Calculated properties

compound & case & theory & remark & result \\
\hline
one Zn interstitial in FSG (SiOF) with 7% F & charge +2, Fermi level at mid-gap, mean over cells' lowest sites & r²SCAN+rVV10 on r²SCAN geometries & not checked against measurements; the glass is a bond-switching model & E_sol vs. bulk Zn 2.95 eV; formation energy with μ_Zn set to the energy of an isolated Zn atom 1.26 eV \\
one molybdenum atom on an unsupported 1T-TiS₂ monolayer with two sulfur vacancies, one on each side, at the closest possible distance & - & RPBE on r²SCAN+rVV10 geometries & the same calculation in r2SCAN+rVV10 missed its lab check; the empty opening is metastable & ETS − E_free atom for penetration through the sheet -2.29 eV; transition-state energy of through-layer migration, adatom on the pristine layer as reference 1.68 eV \\
bare ruthenium(0001) & reaction Ru(chd)(CO)3 → C9H7O3Ru* + H* (by C-H scission; Ru(chd)(CO)3 = tricarbonyl(1,3-cyclohexadiene)ruthenium) at a full inhibitor layer of ethanol (bound by EtOH → C2H5O* + ½ H2; 5.7 per nm²), 1.57 nm² cell & rev-vdW-DF2//r²SCAN+rVV10 & not checked against measurements; an unconfirmed saddle; the inhibitors move aside, over an unknown barrier & transition-state energy referenced to the reactants at infinite separation 1.48 eV; Ea from the adsorbed state 1.88 eV; ΔETS = ETS(with inhibitor) − ETS(without inhibitor), best site on each surface 3.88 eV \\
the gas-phase dissociation Si(OMe)3 → Si(OMe)2 + OCH3 & - & B2GP-PLYP-D3(BJ)//ωB97X-D3(BJ) & not checked against measurements & bond dissociation energy (BDE) at 0 K 2.84 eV \\